P-type carriers in monoclinic NbP2 in C2/m, monoclinic was studied in HSE06 + spin-orbit coupling, where its Seebeck coefficient at 300 K (doping 1e+18 per cm³) equals 25 μV/K, its Seebeck coefficient at 300 K (doping 1e+19 per cm³) equals 28 μV/K, its Seebeck coefficient at 300 K (doping 1e+20 per cm³) equals 44 μV/K and its Seebeck coefficient at 300 K (doping 1e+21 per cm³) equals 30 μV/K. Within r2SCAN, monoclinic Mg2MnN2 in C2/m, monoclinic (at 300 K) is found to have a cubic forces at classical thermal displacements percent of harmonic of 16, a four phonon percent of heat carrying phonons scattering of 8 and a tunnelling percent of conductivity of 2. SrSnF4 in P4/nmm was studied in r2SCAN+rVV10 and r2SCAN, where its strongest infrared line equals 143 cm-1, its strongest infrared line's intensity equals 840 km/mol, its total infrared intensity equals 2042 km/mol and its highest polar longitudinal frequency equals 480 cm-1. Within r2SCAN + spin-orbit coupling, p-type carriers in monoclinic NaAsS2 in P21/c, monoclinic is found to have a Seebeck coefficient at 900 K (doping 1e+18 per cm³) of 777 μV/K, a Seebeck coefficient at 900 K (doping 1e+19 per cm³) of 582 μV/K, a Seebeck coefficient at 900 K (doping 1e+20 per cm³) of 385 μV/K and a Seebeck coefficient at 900 K (doping 1e+21 per cm³) of 193 μV/K.